First-principles data

We ran r2SCAN on Cu3PtTi8 (space group #123) and found that its electrons per atom (filled shells, Ti 3d) is 2.9, its band centre from the Fermi level (filled shells, Ti 3d) is -1.46 eV, its electrons per atom (filled shells, Pt 5d) is 8.9, its band centre from the Fermi level (filled shells, Pt 5d) is -4.12 eV, its electrons per atom (filled shells, Cu 3d) is 9.7 and its band centre from the Fermi level (filled shells, Cu 3d) is -3.53 eV.

When Y8Ge3Se3S (space group R-3m) is calculated with r2SCAN+rVV10, the field gradient Vzz (S) is 0.97 ×10²¹ V/m², the field gradient's asymmetry (S) is 0.00, the quadrupole coupling size (S) is 1.64 MHz and the highest NQR line (S) is 0.818 MHz.

When Co2P (space group #225) is calculated with r2SCAN, the elastic constant (C11) is 475 GPa, the elastic constant (C12) is 129 GPa and the elastic constant (C44) is 100 GPa.

We ran r2SCAN+rVV10 on La3YTe6 (space group P21/c) and found that its field gradient Vzz (Y) is -2.79 ×10²¹ V/m² and its field gradient's asymmetry (Y) is 0.51.

When Y8ZnTe4Se3 (space group R-3m) is calculated with r2SCAN+rVV10, the mean Bader charge (Y) is 1.66 e, the mean Bader charge (Zn) is -2.31 e, the mean Bader charge (Te) is -1.47 e and the mean Bader charge (Se) is -1.68 e.

We ran r2SCAN on Zn9Cu2Zr (space group #141) and found that its electrons per atom (filled shells, Zr 4d) is 3.7, its band centre from the Fermi level (filled shells, Zr 4d) is -1.80 eV, its electrons per atom (filled shells, Cu 3d) is 9.8, its band centre from the Fermi level (filled shells, Cu 3d) is -3.55 eV, its electrons per atom (filled shells, Zn 3d) is 10 and its band centre from the Fermi level (filled shells, Zn 3d) is -7.81 eV.

When ZnAgCsS2 (space group #67) is calculated with r2SCAN+rVV10, the volume is 25.6 Å³ per atom.

When Pm2TeS2 (space group #164) is calculated with r2SCAN+rVV10 shifted to the HSE06 gap (remark: 4f levels left out), the computed onset above band gap is 0.51 eV, the onset of direct absorption at 10 per μm is 3.25 eV, the direct absorption at 589 nm is 0.00 per μm and the efficiency of an ideal solar cell 0.5 μm thick by direct absorption is 5.2 %.

When Hg4Pd (space group #229) is calculated with r2SCAN, the mean Bader basin volume (Pd) is 17.3 Å³ and the mean Bader basin volume (Hg) is 26.7 Å³.

When NpTiCl6 (space group C2/m) is calculated with r2SCAN+U+rVV10, the computed band gap is 0.74 eV.

We ran r2SCAN shifted to the HSE06 gap on BeBa2H6 (space group #164) and found that its refractive index at 589 nm (across c) is 2.35 and its refractive index at 589 nm (along c) is 2.28.

When NaLiY2S4 (space group Imma) is calculated with r2SCAN, the hole mass (along a) is 1.1 m_e, the hole mass (along c) is 1.4 m_e and the hole mass (along b) is 1.8 m_e.

We ran r2SCAN on PuYBaO6 (space group #163) and found that its computed band gap is 2.06 eV.

We ran r2SCAN+rVV10 on Ba2Ca2Bi3 (space group C2/m) and found that its bulk modulus is 28 GPa.

When Ca2SrS3 (space group #71) is calculated with r2SCAN, the nearest neighbours (Ca–S) is 2.84 Å and the nearest neighbours (Sr–S) is 2.92 Å.

We ran r2SCAN on Zn8AuPt2 (space group #71) and found that its volume is 15.0 Å³ per atom.